Y segregant at the N-terminated Cu(111)/TiN(111) coincidence interface, site of lowest segregation energy, one solute atom per 0.66 nm², near-coincidence match of 4:3 surface cells, in-plane rotation 30°, misfit accommodated by straining TiN -2.4% and -2.4%
functional: DFT (r2SCAN)
remark: an idealized interface, with no sites tried inside the TiN; the two sides sheared, so it depends on the coverage
shortest Y-N distance from the solute: 2.22 Å
shortest Y-Cu distance from the solute: 2.61 Å
shortest Y-Ti distance from the solute: 3.05 Å
Bader charge of the Y solute: 1.72 e
Voronoi volume of the Y solute: 12.3 Å³